Calculated properties

Task: estimate the HSE result for orthorhombic Ca$_{2}$H$_{3}$F (Pmc2$_{1}$, orthorhombic).
Answer: excess enthalpy over a mechanical mixture of Pnma CaF$_{2}$ and Pnma CaH$_{2}$ 16.99 meV atom⁻¹